DFT results

When InGaTeSe (Pnma, No. 62) is calculated with r²SCAN, the formation enthalpy is -0.56 eV/atom.
When AgMg₈Ni₁₅O₂₄ (Cm, No. 8) is calculated with r²SCAN+U, the formation enthalpy is -1.78 eV/atom.
We ran r²SCAN+rVV10 on CsW₃S₇ (C2, No. 5) and found that its formation enthalpy is -0.95 eV/atom.
When strontium thioaluminate (SrAl₂S₄) (C2/c, No. 15) is calculated with r²SCAN, the formation enthalpy is -1.66 eV/atom.
We ran r²SCAN on Ta₁₈W₁₂TlIn₅ (Pmm2, No. 25) and found that its formation enthalpy is -0.05 eV/atom.
When Na₆O₂IBr (Fm-3m, No. 225) is calculated with r²SCAN+rVV10, the formation enthalpy is -1.52 eV/atom.
When LaAg₈Mn₇F₄₈ (P1, No. 1) is calculated with r²SCAN+U, the formation enthalpy is -2.15 eV/atom.
When Sn₂Ge₂O₇ (P-1, No. 2) is calculated with r²SCAN, the formation enthalpy is -1.68 eV/atom.